Calculated properties

| Crystal | System | Theory | Remark | Result |
|---|---|---|---|---|
| a-InGaZnO (In:Ga:Zn = 2:1:3) | Zn atom (bonded to 4 O at 1.92 to 2.03 Å), pristine, quenched model 5 | LAK on r2SCAN geometries | such values missed their lab check; a learned potential made the glass | quadrupole coupling C_Q of ⁶⁷Zn 24.0 MHz |
| Si₂H₆ on Ni/Si-terminated NiSi(111) with 2.6 preadsorbed PF₃ per nm² | 1.16 nm² surface supercell | RPBE//rev-vdW-DF2 | the same calculation in rev-vdW-DF2 missed its lab check on clean surfaces; an adsorbed state may be short-lived; it binds differently on the clean surface | change in adsorption energy from the clean surface (positive if weaker) -0.03 eV |